[r2SCAN meta-GGA] interstitial W atom in normal-density a-SiO₂ generated by bond switching, charge 0, mean over cells' lowest sites (remark: not checked against measurements; the glass is a bond-switching model): solution energy relative to bulk W = 5.74 eV, solution energy relative to an isolated W atom = -2.18 eV
[optB86b-vdW on r2SCAN geometries] W₂C (tungsten hemicarbide) (P-31m), magnesium incorporated on the tungsten sublattice (Mg_W), rich limits set by the pure elements or spontaneous vacancies, ignoring other compounds (remark: not checked against measurements): defect formation energy of dissolved Mg, W-rich chemical potentials, bulk Mg reference = 0.17 eV, defect formation energy of dissolved Mg, C-rich chemical potentials, bulk Mg reference = 0.09 eV
[RPBE on rescaled r2SCAN geometries] Mo (molybdenum) (Im-3m), iodine at an interstitial site (Iᵢ), most stable site, I next to 9 Mo, host Mo displaced off the lattice sites, I taken from I2 gas (remark: not checked against measurements; the small cell strains the interstitial, raising its energy): solution energy without ZPE correction = 10.65 eV, energy of dissolution (r2SCAN ZPVE included) = 10.68 eV
[PBEsol on r2SCAN geometries] NiSi (nickel monosilicide) (Pnma), bismuth incorporated on the nickel sublattice (Bi_Ni) (remark: not checked against measurements): solution energy of Bi relative to bulk Bi and bulk Ni = 6.22 eV
[r2SCAN meta-GGA] a-SiOₓ, x = 1.75, with a single Co interstitial, charge 0, mean over cells' lowest sites (remark: not checked against measurements; the glass is a bond-switching model): solution energy relative to bulk Co = 2.97 eV, solution energy relative to an isolated Co atom = -1.65 eV
[r2SCAN meta-GGA] Pt atom inserted into amorphous W₃₆Si₁₄N₅₀, relaxed from the largest voids, mean over sites (remark: not checked against measurements; a learned potential made the glass; the glass settled further at some sites): solution energy relative to bulk Pt = 0.52 eV
[r2SCAN meta-GGA] V (vanadium metal) (Im-3m), boron at an interstitial site (Bᵢ), most stable site, B next to 6 V, B taken from B2H6 with release of H2 (remark: this method missed its lab check on heats of solution; run without spin, though r2SCAN would give the crystal moments): solution energy without ZPE correction = 0.16 eV, heat of solution with zero-point correction = -0.17 eV
[RPBE on rescaled r2SCAN geometries] WC (tungsten monocarbide) (P-6m2), sulfur trapped by the carbon vacancy, S next to 6 W and 8 C, including the vacancy's formation, S taken from S2 gas, removed C referred to the pure element (remark: not checked against measurements): solution energy without ZPE correction = 0.62 eV, energy of dissolution (r2SCAN ZPVE included) = 0.69 eV
[PBEsol on r2SCAN geometries] ZrB₂ (zirconium boride) (P6/mmm), bismuth incorporated on the zirconium sublattice (Bi_Zr), rich limits set by the pure elements or spontaneous vacancies, ignoring other compounds (remark: not checked against measurements; may not be converged with the cell's size): defect formation energy of dissolved Bi, Zr-rich chemical potentials, bulk Bi reference = 8.11 eV, defect formation energy of dissolved Bi, B-rich chemical potentials, bulk Bi reference = 4.87 eV
[DD-PBE0 on r2SCAN geometries] Pd atom inserted into amorphous HfO₂, charge 0, mean over cells' lowest sites (remark: not checked against measurements; a learned potential made the glass; the glass settled further in some cells): solution energy relative to an isolated Pd atom = -1.58 eV
[r2SCAN+rVV10 on rescaled r2SCAN geometries] TaN (P-62m), Br trapped at a vacancy of Ta, the lowest of the inequivalent Ta sites, Br next to 6 N and 1 Ta, including the vacancy's formation, Br taken from Br2 gas, removed Ta referred to the pure element (remark: not checked against measurements): solution energy without ZPE correction = 7.16 eV, energy of dissolution (r2SCAN ZPVE included) = 7.19 eV
[PBEsol on r2SCAN geometries] PtAl₂ (platinum dialuminide) (Fm-3m), iron incorporated on the aluminum sublattice (Fe_Al) (remark: not checked against measurements): solution energy of Fe relative to bulk Fe and bulk Al = 1.89 eV
[HSE06 on r2SCAN geometries] Co atom inserted into amorphous TiSi₂O₆, charge 0, mean over cells' lowest sites (remark: not checked against measurements; a learned potential made the glass; charge or spin leaves the guest in some cells; this method may prefer other sites): solution energy relative to an isolated Co atom = -1.72 eV
[RPBE on r2SCAN geometries] Mo₃Al (Pm-3n), lithium incorporated on the aluminum sublattice (Li_Al), rich limits set by the pure elements or spontaneous vacancies, ignoring other compounds (remark: not checked against measurements): defect formation energy of dissolved Li, Mo-rich chemical potentials, bulk Li reference = 1.04 eV, defect formation energy of dissolved Li, Al-rich chemical potentials, bulk Li reference = 1.96 eV
[PBEsol on r2SCAN geometries] Ti2AlC (P63/mmc), Ir on Ti's site (remark: not checked against measurements): solution energy of Ir relative to bulk Ir and bulk Ti = 1.11 eV
[rev-vdW-DF2 on r2SCAN+rVV10 geometries] As₂Se₃ (amorphous), one CH4 molecule, at one cell's lowest site, centred 2.57 Å from the nearest atom of the undisturbed glass, closest contact H to Se 2.80 Å (remark: not checked against measurements; a learned potential made the glass): insertion energy (from the gas phase, negative when bound) = -0.02 eV
[PBEsol on r2SCAN geometries] MoC (molybdenum monocarbide) (P-6m2), osmium incorporated on the carbon sublattice (Os_C) (remark: not checked against measurements): dissolution energy of Os with bulk Os and diamond as reference states = 7.60 eV
[r2SCAN meta-GGA] MoN (molybdenum mononitride) (Pnma), fluorine trapped by the molybdenum vacancy, F next to 2 Mo and 3 N, host N displaced off the lattice sites, including the vacancy's formation, F taken from F2 gas, removed Mo referred to the pure element (remark: not checked against measurements; the defect's cell may have distorted, which slightly raises its energy): solution energy without ZPE correction = 0.42 eV, heat of solution with zero-point correction = 0.47 eV
[r2SCAN meta-GGA] Ta2N (P-31m), K on Ta's site, rich limits set by the pure elements or spontaneous vacancies, ignoring other compounds (remark: not checked against measurements): defect formation energy of dissolved K, Ta-rich chemical potentials, bulk K reference = 5.39 eV, defect formation energy of dissolved K, N-rich chemical potentials, bulk K reference = 3.85 eV
[PBEsol on r2SCAN geometries] HfC (hafnium(IV) carbide) (Fm-3m), ruthenium incorporated on the carbon sublattice (Ru_C), rich limits set by the pure elements or spontaneous vacancies, ignoring other compounds (remark: not checked against measurements): defect formation energy of dissolved Ru, Hf-rich chemical potentials, bulk Ru reference = 5.73 eV, defect formation energy of dissolved Ru, C-rich chemical potentials, bulk Ru reference = 6.95 eV
[PBEsol on r2SCAN geometries] TiB₂ (titanium diboride) (P6/mmm), cadmium incorporated on the titanium sublattice (Cd_Ti), rich limits set by the pure elements or spontaneous vacancies, ignoring other compounds (remark: not checked against measurements; may not be converged with the cell's size): defect formation energy of dissolved Cd, Ti-rich chemical potentials, bulk Cd reference = 6.89 eV, defect formation energy of dissolved Cd, B-rich chemical potentials, bulk Cd reference = 3.50 eV
[PBEsol on r2SCAN geometries] TiSi (titanium monosilicide) (Pnma), lanthanum incorporated on the silicon sublattice (La_Si) (remark: not checked against measurements): solution energy of La relative to bulk La and bulk Si = 4.94 eV
[RPBE on rescaled r2SCAN geometries] IrO₂ (iridium(IV) oxide) (P4₂/mnm), iodine trapped by the iridium vacancy, I next to 6 O, including the vacancy's formation, I taken from I2 gas, removed Ir referred to the pure element (remark: not checked against measurements): solution energy without ZPE correction = 3.79 eV, energy of dissolution (r2SCAN ZPVE included) = 3.82 eV
[DD-PBE0 on r2SCAN geometries] Rh atom inserted into amorphous MgAl₂O₄, charge +2, Fermi level at mid-gap, mean over cells' lowest sites (remark: not checked against measurements; a learned potential made the glass): solution energy relative to an isolated Rh atom = -1.93 eV
[PBEsol on rescaled r2SCAN geometries] NbC (niobium(IV) carbide) (Fm-3m), oxygen trapped by the carbon vacancy, O next to 6 Nb, including the vacancy's formation, O taken from H2O with release of H2, removed C referred to the pure element (remark: not checked against measurements; the defect's cell may have distorted, which slightly raises its energy): solution energy without ZPE correction = -0.14 eV, energy of dissolution (r2SCAN ZPVE included) = -0.38 eV
[PBEsol on r2SCAN geometries] Ti atom inserted into amorphous Ti₃₈B₂₅N₃₇, relaxed from the largest voids, mean over sites (remark: not checked against measurements; a learned potential made the glass; the glass settled further at some sites): solution energy relative to bulk Ti = -2.07 eV
[optB86b-vdW on r2SCAN geometries] TiSi2 (Cmcm), interstitial Fe (remark: not checked against measurements): solution energy of Fe relative to bulk Fe = -0.03 eV
[PBEsol on r2SCAN geometries] an extra Ti atom in amorphous Ru50Zr50, relaxed from the largest voids, mean over sites (remark: not checked against measurements; a learned potential made the glass): solution energy relative to bulk Ti = -0.21 eV
[DD-PBE0 on r2SCAN geometries] an extra Ir atom in amorphous GeSe2, charge 0, mean over cells' lowest sites (remark: not checked against measurements; a learned potential made the glass; the guest binds to a flaw of the glass in some cells): solution energy relative to an isolated Ir atom = -7.30 eV
[PBEsol on r2SCAN geometries] an extra Y atom in amorphous Ru70Ta30, relaxed from the largest voids, mean over sites (remark: not checked against measurements; a learned potential made the glass): solution energy relative to bulk Y = 0.89 eV, saddle-point solution energy of the lowest-barrier hop vs. bulk Y = 2.81 eV
[r2SCAN meta-GGA] an extra Rh atom in amorphous ZnSnO3, charge -1, Fermi level at mid-gap, mean over cells' lowest sites (remark: not checked against measurements; a learned potential made the glass; charge or spin leaves the guest in some cells): solution energy relative to bulk Rh = 2.60 eV, solution energy relative to an isolated Rh atom = -2.81 eV
[optB86b-vdW on r2SCAN geometries] Ti₂AlN (P6₃/mmc), manganese at an interstitial site (Mnᵢ) (remark: not checked against measurements): solution energy of Mn relative to bulk Mn = 2.39 eV